Calculations on hexagonal Cu$_3$O in P6$_3$22, hexagonal with MACE-MPA-0 (machine-learned potential) yield a lowest optical phonon at the zone centre (negative if imaginary) of 71.35 cm⁻¹.

With DFT (PBEsol), we obtain for orthorhombic InN$_5$Sc$_2$Y$_2$ in Immm, orthorhombic (remark: doubtful) a static dielectric constant of 74.

With HSE06 hybrid DFT, we obtain for tetragonal sodium tetraiodoaluminate in I$\bar{4}$, tetragonal an electron effective mass of 0.44 electron masses.

With DSH+SOC, we obtain for tetragonal Ag$_4$I$_5$Na in I4/mmm, tetragonal a computed smallest direct gap of 3.475 eV.